Computed values

Q: What does BEEF-vdW give for Y3Co7Ir2 [R-3m, no. 166]?
A: The density of electronic states g(E) within roughly 0.4 eV on either side of the Fermi level is 1.380 states/eV per atom, the spin polarisation of the electronic states near the Fermi level is -38.31 % and the max. atomic spin moment ms is 1.274 Bohr magnetons.

Q: What does GGA-PBEsol give for La4AsTe7 [P-4m2, no. 115]?
A: The elastic stiffness constant C33 is 98.08 GPa, the elastic stiffness constant C44 is 29.30 GPa, the VRH Poisson's ratio is 0.284, the polycrystalline longitudinal sound velocity is 3.813 km s⁻¹, the isotropic aggregate VS is 2.093 km s⁻¹ and the Debye temperature (elastic) is 224.1 K.

Q: What does GGA-PBEsol give for Na2ScFeO4 [P2/m, no. 10]?
A: The enthalpy of formation is -2.16 eV/atom.

Q: What does HSE give for Sc4HfTaCo6 [I4/mmm, no. 139]?
A: The calculated energy band gap is 0.00 eV.

Q: What does SevenNet-0+D3(BJ) (machine-learned potential) give for Bi2InGaC2O2 [P3m1, no. 156]?
A: The softest optical mode frequency at q = 0 (negative if unstable) is -40.46 cm-1.

Q: What does PET-OMAD-S (machine-learned potential) give for Cs2KRbMg2Cd2Sb4 [Fmm2, no. 42] (uniaxial strain ε = +1.2% along [100])?
A: The cell volume per atom is 34.0 Å^3/atom.

Task: estimate the TASK result for Sc2MnTeO8 [Cmmm, no. 65] (FM state).
Answer: calculated energy band gap 0.76 eV

Task: estimate the evGW@r2SCAN result for SrLi2S2 [I41/amd, no. 141].
Answer: calculated direct gap Eg,dir 5.181 eV

Q: What does GGA-PBEsol give for CdIn2SnAs3P [Cc, no. 9]?
A: The total energy minus that of the Cm configuration in which 67% of pairs are unlike is 12.32 meV/atom.

Task: estimate the GGA-PBEsol result for Au6Si2O7 [P2/c, no. 13].
Answer: density of electronic states g(E) within roughly 0.4 eV on either side of the Fermi level 0.233 states/eV per atom

Task: estimate the HSEsol+SOC result for CaSF [C2/m, no. 12] (remark: without LO-TO splitting).
Answer: highest-frequency Γ mode without LO–TO splitting 566 cm-1

Q: What does HSE give for Rb2LiAlH6 [Fm-3m, no. 225]?
A: The cell volume per atom is 13.1 Å^3/atom.

Q: What does r²SCAN give for PdInF6 [P21/c, no. 14]?
A: The density of electronic states g(E) within roughly 0.4 eV on either side of the Fermi level is 0.217 states/eV per atom and the energy difference ΔE with respect to the P-1 ordered configuration is -59.93 meV/atom.

Q: What does r²SCAN give for YOs2 [Fd-3m]?
A: The density of electronic states g(E) within roughly 0.2 eV on either side of the Fermi level is 0.988 states/eV per atom.

Task: estimate the LDA result for CaOsF6 [R-3m, no. 166].
Answer: spin polarisation of the electronic states near the Fermi level -100 % and max. atomic spin moment ms 1.538 Bohr magnetons

Q: What does r²SCAN give for Y2Cu4Bi5 [I4/mmm, no. 139]?
A: The density ρ is 9.535 g/cm3, the mean nearest-neighbour (NN) spacing is 2.887 Å, the length of lattice vector a is 4.507 Å, the c lattice constant is 25.32 Å and the Bi-site bond distance averaged over the first neighbor shell is 3.003 Å.